Calculated properties

r2SCAN gives an O–O defect pair (Oᵢ–Oᵢ) in corundum (Al₂O₃) (C1 geometry, q = +2) a shortest O–O bond length at the defect of 1.341 Å, a bond length O–O, 2nd shortest at the defect of 1.378 Å and a total magnetic moment (spin contribution) of 2 μ_B. RPBE at r²SCAN's lattice gives Si on In's site next to interstitial O in bixbyite In2O3 in Ia-3 (charge +2, C1 symmetry) an O–O bond length at the defect of 1.392 Å and a mean Si–O distance (defect Si to 3 O neighbours) of 1.775 Å. r²SCAN+rVV10 predicts that an O atom (in O2; bonded to O, and to N of the surface) of reacted O2 (split into O (on N) and O (on Si)) on amorphous Si3N4 with 4.3 F and 4.3 NH per nm² (coverage 0.86 per nm²) (remark: one small patch, and a learned potential made the glass; the surface is metastable, as it has a lower form; other products may be lower) has an O-O bond distance of 1.59 Å, an O(adsorbate)-N(surface) bond distance of 1.33 Å and a Δz above the uppermost heavy atom of the adsorbate-free surface of 0.0 Å. RPBE at r²SCAN's lattice gives a Cl–O defect pair (Cl_O–Oᵢ) in monoclinic ZrO₂ (charge state +1, 3-fold coordinated O site, C1 symmetry) an O–O bond length at the defect of 1.498 Å.